Simulation summary

We ran r2SCAN+rVV10 on Bi(0001) on LaGaO3(100) (orthorhombic perovskite structure) (remark: this method failed a lab check: a work of adhesion's change between two substrates) and found that its work of separation is 0.43 J/m² and its work of adhesion (at most twice the metal's surface energy) is 0.43 J/m².

We ran DFT-r2SCAN on B substituting for Ge at the NiGe(101)/Ge(111) interface (1.79 x 10^14 cm^-2) (remark: an idealized interface; this method failed its lab check) and found that its energy relative to the main interface site (as an interstitial, in the interface) is 0.17 eV and its energy relative to the main interface site (in place of Ge, in the interior of NiGe) is 0.53 eV.

When Sr0.5Ca0.5Zr0.5Ti0.5O3/KTaO3 on KTaO3(001) is calculated with a dielectric-dependent hybrid with spin–orbit coupling, the hole barrier from the first layer into the second is -0.121 eV, the theoretical first layer's gap is 4.684 eV and the theoretical second layer's gap is 3.775 eV.

We ran r2SCAN+rVV10 with HSE06 band edges on a RbDyO₂ (10-14) [R-3m]/AlSb (110) [F-43m] junction (remark: 4f levels left out) and found that its valence offset (film less substrate) is -2.76 eV and its conduction offset (film less substrate) is 0.72 eV.

When B in place of Si at the interface of TaSi2(10-10) on Si(001) (1.12×10¹⁴ per cm²) is calculated with DFT-HSE06 (remark: a nearly equal site gives another shift; this method puts another site lower; an idealized interface; the same calculation in r2SCAN failed its lab check), the electron barrier is 0.84 eV and the hole barrier is 0.31 eV.

When Al in place of Ga or In at the interface of In0.5Ga0.5P on GaAs(001) (1.56×10¹⁴ per cm²) is calculated with DFT-r2SCAN, the energy relative to the main interface site (in place of In, in the interior of In0.5Ga0.5P) is -0.05 eV and the energy relative to the main interface site (in place of Ga, in the interior of In0.5Ga0.5P) is -0.07 eV.

When the InGaP (In fraction 0.1875)/AlAs heterojunction, (110) orientation, at the in-plane lattice constant of GaAs₀.₅P₀.₅ is calculated with HSE06 with spin–orbit coupling, the electron barrier from the first layer into the second is -0.465 eV, the hole barrier from the first layer into the second is -0.040 eV, the theoretical first layer's gap is 2.200 eV and the theoretical second layer's gap is 1.695 eV.

We ran r2SCAN+rVV10 on I41/amd Zr9S2(001) on P63mc CdS(11-20) (remark: this method failed a lab check: work of separation) and found that its work of separation is 3.09 J/m².

We ran DFT-r2SCAN on largely disordered Pb on amorphous ZrO2 with 7 O/nm² between them (remark: a learned potential made the glass) and found that its work function of the parted electrode is 4.740 eV.

When Co₂Si (100) [Pnma] on Zn₃Mo₂O₉ (10-2) [P2₁/m] is calculated with r2SCAN+rVV10 (remark: this method failed a lab check: work of separation), the work of separation is 1.63 J/m².

When Ti₃InN (110) [Pm-3m] on CaMg₂Bi₂ (0001) [P-3m1] is calculated with r2SCAN+rVV10, the shortest distance across is 2.71 Å and the interface dipole is 0.42 eV.

We ran r2SCAN+rVV10 on Cmc21 Rb2S3(100) on P21/c As2Se3(010) and found that its work of separation is 0.29 J/m², its shortest distance across is 2.98 Å and its interface dipole is 0.20 eV.

We ran DFT-r2SCAN on lead in tungsten at 650 K and found that its free energy of segregation to grain boundaries is -2.142 eV, its segregation energy at the deepest site is -2.566 eV and its volume added per dissolved atom is 5.852 Å³.

When the GaAs/SiGe (Ge fraction 0.9375) heterojunction, (110) orientation, at the in-plane lattice constant of GaAs is calculated with HSE06 with spin–orbit coupling (remark: this method failed a lab check: barrier for electrons), the electron barrier from the first layer into the second is -0.031 eV.

When a Hf₂Ni/Ge (001) Schottky junction is calculated with DFT-r2SCAN, the interface energy is 0.08 J/m².

When the interface between Pd (001) and Si-terminated Ti₃SiC₂ (0001) (312 MAX type) is calculated with r2SCAN+rVV10 (remark: this method failed its lab check), the work of separation is 5.35 J/m², the work of adhesion (at most twice the metal's surface energy) is 4.20 J/m² and the contact angle is 0 degrees.

We ran r2SCAN with HSE06 band edges on Yb3Si5 on BeTe(001) (remark: this method failed a lab check: a barrier's change between two contacts on one III–V crystal; this method failed a lab check: a barrier's change between two nitrides or other such compounds on Si or Ge) and found that its electron barrier is 1.43 eV and its hole barrier is 0.98 eV.

We ran r2SCAN+rVV10 with HSE06 band edges on a Cu₂WS₄ (001) [I-42m]/BaCO₃ (101) [Pnma] junction and found that its valence offset (film less substrate) is 0.19 eV and its conduction offset (film less substrate) is -3.77 eV.

When the interface between K (110) and ZnF₂ (110) (rutile type) is calculated with r2SCAN+rVV10, the spacing is 1.59 Å.

We ran DFT-r2SCAN on largely disordered LaPt on amorphous ZrO2 with 4.5 O/nm² between them (remark: a learned potential made the glass; this method failed its lab check) and found that its effective work function is 3.812 eV.

When the interface between Ag (001) and Zr-terminated SrZrO₃ (101) (orthorhombic perovskite type) is calculated with r2SCAN+rVV10 with HSE06 band edges, the electron barrier is 1.78 eV.

When Sb in place of Si at the interface of Er3Si5(11-21) on Si(001) (1.69×10¹⁴ per cm²) is calculated with DFT-HSE06 (remark: a nearly equal site gives another shift; a lone dopant may differ; an idealized interface; the same calculation in r2SCAN failed its lab check), the electron barrier is 0.33 eV and the hole barrier is 0.82 eV.

When a ZrCoBi (110) [F-43m]/FeSi (110) [P2₁3] junction is calculated with r2SCAN+rVV10 with HSE06 band edges, the valence offset (film less substrate) is -0.45 eV and the conduction offset (film less substrate) is -0.61 eV.

We ran r2SCAN+rVV10 on Rh (111) [Fm-3m] on Sc₅Si₃ (0001) [P6₃/mcm] and found that its work of separation is 4.31 J/m², its shortest distance across is 2.29 Å and its contact potential is 1.05 eV.